- bcc Fe (Im-3m, #229), biaxially strained by -3% in the (001) plane: SevenNet-l3i5 (machine-learned potential) strain energy per atom 5.657 meV atom⁻¹, average in-plane stress (tensile positive) -2.402 GPa
- BaCl2 (Pnma), -3.6% biaxial strain in the (001) plane: GLLB-SC theoretical min. direct gap 8.129 eV